{"compound": "vanadium disilicide", "space_group": "#180", "system": "P hopping between interstitial positions, on the way P takes a site of Si and pushes that atom out, in the fastest direction, along [001], under 1 bar of P2, as if the solution stayed dilute and no compound formed", "method": "RPBE + harmonic transition-state theory on rescaled r²SCAN geometries and vibrations", "remark": "not checked against measurements; one saddle of the network is mostly a move of host atoms, with an assumed prefactor; a lower path may have been missed", "common logarithm of the permeability coefficient in atoms per metre per second at 100 °C": -43.2, "common logarithm of the permeability coefficient in atoms per metre per second at 400 °C": -16.1, "common logarithm of the permeability coefficient in atoms per metre per second at 800 °C": -3.6}